Simulation summary

r2SCAN+rVV10 run on monoclinic Ni3PdSe8 [C2/m] finished: states at the Fermi level per eV per atom of its element (Ni 3d) = 0.35, states at the Fermi level per eV per atom of its element (Pd 4d) = 0.14, states at the Fermi level per eV per atom of its element (Se 4p) = 0.30
DFT (r2SCAN) run on tetragonal SrScRh2 [P4/mmm] finished: states at the Fermi level per eV per atom of its element (Sr 4d) = 0.38, states at the Fermi level per eV per atom of its element (Sc 3d) = 0.26, states at the Fermi level per eV per atom of its element (Rh 4d) = 0.34
DFT (r2SCAN) run on tetragonal Fe5Zn2Al [I4/mmm] finished: states at the Fermi level per eV per atom of its element (Fe 3d) = 0.50, states at the Fermi level per eV per atom of its element (Zn 3d) = 0.009, states at the Fermi level per eV per atom of its element (Al 3p) = 0.20
DFT (r2SCAN) run on Sr2Pd3CuSb4 [P-4m2] finished: states at the Fermi level per eV per atom of its element (Sr 4d) = 0.27, states at the Fermi level per eV per atom of its element (Pd 4d) = 0.27, states at the Fermi level per eV per atom of its element (Cu 3d) = 0.13, states at the Fermi level per eV per atom of its element (Sb 5s) = 0.046, states at the Fermi level per eV per atom of its element (Sb 5p) = 0.46